First-principles data

When 1T-SiTe2 (P-3m1, #164) is calculated with vdW-DF3-opt2, the total magnetic moment per atom is 0.00 μB/atom. When BaP2 (P21/c) is calculated with r²SCAN+rVV10, the ρ is 4.15 g/cm3, the formation energy with respect to competing phases is -4 meV atom⁻¹ and the cohesion energy is 4.13 eV per atom. We ran r²SCAN on the (110) surface plane of fluorite-type PtGa2 and found that its work function Φ is 4.65 eV. When the (001) surface plane of Ni7InAs2 (I4/mmm, #139) (NSP calculation) is calculated with r²SCAN+rVV10, the surface energy is 1.66 J m⁻². When the (132) surface plane of AgCuAl2S4 (I-4, #82) is calculated with r²SCAN, the surface energy is 0.68 J m⁻². When MgFeCrO4 (Imma, #74) is calculated with r²SCAN+U, the theoretical electronic band gap is 1.64 eV. When the (11-23) surface plane of Nb2Fe3Al (P63/mmc, #194) is calculated with r²SCAN, the surface energy is 2.68 J m⁻². When Y6Ir5 (Immm, #71) is calculated with r²SCAN+rVV10, the formation energy per atom is -0.82 eV per atom. We ran r²SCAN+rVV10 on the (102) surface plane of Ca2V2O7 (P-1, #2) and found that its surface energy is 0.75 J m⁻². When CuCdGaS3 (C2221, #20) is calculated with r²SCAN+rVV10, the total magnetic moment per atom is 0.00 μB/atom. When ordered CdSe0.75S0.25 (I-42m, #121) is calculated with HSE06, the theoretical minimum direct band gap is 1.65 eV. When CaCu4P2 (P21/c, #14) (spin-orbit: if heavy) is calculated with r²SCAN, the logarithmic average phonon frequency ω_log is 14.5 meV and the λ⟨ω²⟩ (r2SCAN, with any SOC correction) is 157 meV². When Ga2S3 (Imm2, #44) is calculated with HSE06, the theoretical minimum direct band gap is 2.69 eV, the bandgap calculated with spin–orbit coupling (SOC) is 2.56 eV, the ρ is 3.51 g/cm3 and the formation energy with respect to competing phases is -23 meV atom⁻¹. Measurements on Ga2S3 (Cc) find a band gap of 3.2 eV and a band gap of 2.8 eV. Measurements on Ga2S3 (hexagonal) find a density of 3.7 g/cm³. When the (011) surface of Cu2ZnGeTeS3 (P1) is calculated with r²SCAN, the surface energy is 0.42 J m⁻². We ran r²SCAN on the (110) surface plane of CuSnON (Pmc21, #26) and found that its surface energy is 0.63 J m⁻². We ran Ziman's formula (on r²SCAN's electron-phonon coupling, with PBEsol's spin-orbit correction) on Th3C2Br (P63/mmc) and found that its phonon-limited TCR at 300 K (r2SCAN, including any SOC correction) is 0.382 % per K. When BaBiO2(NO3) (Cm, #8) is calculated with r²SCANh, the total magnetic moment per atom is 0.00 μB/atom. We ran r²SCAN on BeGeAs2 (I-42d) and found that its e-ph coupling parameter for 0.05 doped holes per atom using the r²SCAN functional is 0.27, its r2SCAN ω_ln for hole doping of 0.05 per atom is 27.6 meV, its r2SCAN superconducting transition temperature from anisotropic theory with 0.05 holes per atom is 0.0 K and its r2SCAN T_c for p-type doping of 0.05 holes per atom is 0.0 K. We ran HSE06 on Ca2LaAgF8 (I4/mmm, #139) and found that its theoretical minimum direct band gap is 5.68 eV. When the (110) surface plane of Y12Ni6Cd (Im-3, #204) is calculated with r²SCAN, the work function Φ is 3.38 eV. We ran a fit to the RPA's screening (on r²SCAN's bands) on CdCN2 (R-3m, #166) and found that its screening parameter μ is 1.37 Å⁻¹. We ran AMSET without the carriers' screening of phonons (r²SCAN's bands fitted to HSE06's, with spin-orbit coupling) on InSnTe3 (R-3, #148) (temperature: 900, bands: hse06, carriers: electrons, doping: 19) and found that its ratio of POP to total scattering rate for electrons in the pristine crystal at T = 900 K is 91 %, its Fröhlich scattering rate for electrons in the pristine material at 900 K is 72.5 per ps and its AMSET thermopower at n = 10¹⁹ cm⁻³ and T = 900 K is -257 uV/K. When LaZnPO (R-3m, #166) is calculated with HSE06, the V/N is 18.5 A^3/atom. When Ag2AlBSe4 (I-4, #82) is calculated with HSE06, the position of the strongest Raman peak above 50 cm⁻¹ (HSE06) is 183 1/cm, the Raman scattering efficiency of the strongest peak above 50 cm⁻¹ (HSE06) is 563.3 10⁻⁹ per cm and steradian, the HSE06 Raman efficiency summed over all non-longitudinal modes above 50 cm⁻¹ is 1771.4 10⁻⁹ per cm and steradian, the HSE06 area fraction of the strongest peak in the Raman spectrum is 32 % and the highest Γ-point phonon frequency without LO–TO splitting (HSE06) is 564 1/cm. When Na4Zn3S5 (C2, #5) is calculated with HSE06, the theoretical minimum direct band gap is 2.98 eV. We ran r²SCAN+U on PbFeO(BO3) (Pnma, #62) and found that its total magnetic moment per atom is 0.00 μB/atom. We ran r²SCAN with the coupling to phonons on Y3Zn4Si4 (Immm) and found that its Sommerfeld coefficient γ (r2SCAN, SOC-corrected where applicable) is 9.05 mJ/(mol K²). When Sr2AlGe3 (Pnma) is calculated with r²SCAN, the bulk modulus K is 48 GPa. When the (100) surface plane of NiGaGe (F-43m, #216) (NSP calculation) is calculated with r²SCAN, the surface energy is 1.49 J m⁻². We ran ensemble Monte Carlo (on r²SCAN's valleys corrected by HSE06) on Mg3Ga2Se6 (C2, #5) (bands: hse06, direction: fastest, kelvin: 300, field: 100, length: 50) and found that its average electron transit velocity for the first 50 nm traveled in a 100 kV/cm field is 1.96 10⁷ cm/s and its Monte Carlo electron mobility along the field is 400 cm2/V·s. We ran an optimally tuned hybrid (PBE-based) on O3-NaScO2 (R-3m, #166) and found that its theoretical smallest vertical gap minus fundamental gap at the optimally tuned hybrid level is 0.73 eV, its tuned SR EXX fraction is 27.7 % and its spread of the Wannier function used for tuning is 1.08 Å². When Ag4GeTe4 (P21/c, #14) is calculated with HSE06, the theoretical minimum direct band gap is 0.82 eV.